DFT results

According to DFT (r2SCAN), TaNb$_{4}$As$_{5}$ (space group C2/m) has a mean distance between the arsenic site and the 6 closest atoms of 2.712 Å. According to PBE+D3(BJ), AsSb$_{3}$Se$_{2}$Te$_{4}$ (space group Pm) has a mean distance between the arsenic site and the 6 closest atoms of 2.842 Å. According to PBE+D3(BJ), As$_{4}$S$_{3}$Te$_{3}$ (space group C2/m) has a mean distance between the arsenic site and the 6 closest atoms of 2.740 Å. According to DFT (PBEsol), LiAsP$_{3}$O$_{10}$H (space group C2) has a mean distance between the arsenic site and the 6 closest atoms of 2.146 Å.